## (111) surface of rhodium carrying 1.0 F per nm² on the terrace, etch step *RhF3 + *F → RhF4(g) (the Rh is an adatom, and takes F from the terrace), 0.99 nm² surface cell
r²SCAN+rVV10 results
remark: r2SCAN+rVV10's magnetism here may be an artefact; the initial surface has a lower form; the open-shell product is less sure
ZPVE correction to the reaction energy to the isolated products: 0.00 eV

## cubic zinc telluride, hydrogen interstitial, overall spin moment 0 μB when the defect charge is +1, 1 μB when it is 0
DD-r²SCAN results
remark: one charge is never the lowest (negative U); such barriers missed their lab check, and real ones can be far lower
nonradiative electron capture barrier in the Marcus approximation, charge state +1 before capture: 0.01 eV
classical barrier to hole trapping by the defect in charge state 0, from configuration-coordinate curves: 0.84 eV
Marcus activation energy for hole capture by the defect in charge state 0: 0.25 eV